We ran SCAN on a substitutional Zr impurity at the Ga site (Zr_Ga) in beta-gallium(III) nitride (on 1 of 16 sublattice sites) (remark: doubtful: it includes the strain energy of another functional's geometry) and found that its substitution energy is -0.44 eV.
We ran r2SCAN-L on a substitutional W impurity at the Si site (W_Si) in BaSi₂ (barium disilicide) (P6/mmm) (on 1 of 24 sublattice sites) (remark: doubtful: it includes the strain energy of another functional's geometry) and found that its substitution energy is 1.43 eV.
When a substitutional In impurity at the Al site (In_Al) (11-fold site) in Al₁₃Ba₇ (P3̄m1) (on 1 of 26 sublattice sites) is calculated with HSE06, the substitution energy is -0.23 eV.
We ran r2SCAN+rVV10 on a substitutional Pb impurity at the Sb site (Pb_Sb) in Nb₂SbTi (P4₂/mmc) (on 1 of 8 sublattice sites) and found that its substitution energy is 1.42 eV.
We ran r2SCAN+rVV10 on a substitutional Br impurity at the Se site (Br_Se) in α-germanium monoselenide (on 1 of 16 sublattice sites) (remark: doubtful) and found that its substitution energy is 0.50 eV.
When I substituting for S in KCuS (Pnma) (1 in 8) is calculated with r²SCAN, the substitution energy is 1.94 eV.
When a substitutional Ta impurity at the Nb site (Ta_Nb) (site 1 of 2) in N₄Nb₂WZr (P3m1) (on 1 of 8 sublattice sites) is calculated with PET-OMat-S (machine-learned potential), the substitution energy is -0.13 eV.
We ran r2SCAN+SOC on Sn substituting for Ga in Mg2Rh5GaB2 (P4/mbm) (1 in 4) and found that its substitution energy is 0.77 eV.